[r2SCAN meta-GGA] calcium zinc silicide Ca2ZnSi3 (Fmmm, orthorhombic): spin polarisation of the current, negative for the minority spin = 0.00 %, lowest plasma frequency of any direction = 2.36 eV, highest plasma frequency of any direction = 4.31 eV, resistivity times mean free path = 22.5 10⁻¹⁶ Ω m², resistivity times mean free path, along the best axis = 16.8 10⁻¹⁶ Ω m², resistivity times mean free path, along the worst axis = 43.3 10⁻¹⁶ Ω m²
[strained cells' levels (r2SCAN, without spin-orbit coupling)] magnesium mercury selenide MgHg2Se3 (Imm2, orthorhombic), temperature: 900, bands: hse06, carriers: electrons, doping: 19: electrons' deformation potential = 3.6 eV
[r2SCAN meta-GGA] LaPd2O4 (I41/a), (110) surface: surface energy = 1.4 J/m2
[r2SCAN+rVV10] zinc beryllium sulfide Zn3BeS4 (R3m, rhombohedral): volume = 18 Å³/atom
[r2SCAN meta-GGA] GdZn3N3 (P63/mmc): bulk modulus = 153 GPa
[Boltzmann equation in r2SCAN] calcium pyrovanadate (P-1, triclinic): share of the lattice thermal conductivity that is tunnelling between modes at 300 K by the Boltzmann equation in r2SCAN = 44.21 %, ratio of the lattice thermal conductivity in r2SCAN at 300 K in the best direction to that in the worst = 1.36, lattice thermal conductivity in r2SCAN at 300 K in the worst direction = 1.23 W/(m K), mean width of the phonons, as a share of their frequency, in r2SCAN at 300 K = 3.8 %, mean lattice thermal conductivity at 300 K by the Boltzmann equation in r2SCAN = 1.43 W/(m K)
[r2SCAN+rVV10] thallium hafnium telluride TlHfTe2 (P-3m1, trigonal), (10-13) surface plane: surface energy = 0.5 J/m2
[r2SCAN's bands fitted to HSE06's (with spin-orbit coupling)] AuAsS (Pca21, orthorhombic): band gap of the bands used, in HSE06 with spin-orbit coupling = 0.92 eV
[r2SCAN meta-GGA] Zr3NbCo8 (R3m): energy of formation = -0.2 eV/atom
[rev-vdW-DF2] CaGaSn intermetallic (P63/mmc, hexagonal): calculated band gap = 0.0 eV
[r2SCAN+rVV10] strontium tin nitride Sr4SnN4 (P-1, triclinic): lattice thermal conductivity along a at 300 K by the Boltzmann equation in r2SCAN = 3.23 W/(m K), lattice thermal conductivity along b at 300 K by the Boltzmann equation in r2SCAN = 2.70 W/(m K), lattice thermal conductivity along c at 300 K by the Boltzmann equation in r2SCAN = 2.62 W/(m K), free path beyond which half of the heat is carried at 300 K by the Boltzmann equation in r2SCAN = 32.8 nm, mean lattice thermal conductivity with one isotope of each element at 300 K by the Boltzmann equation in r2SCAN = 2.92 W/(m K), share of the heat-carrying phonons' scattering that is by four-phonon collisions at 300 K by the Boltzmann equation in r2SCAN = 6.9 %
[linear response in r2SCAN] Ba2N (R-3m): electron-phonon coupling λ = 0.407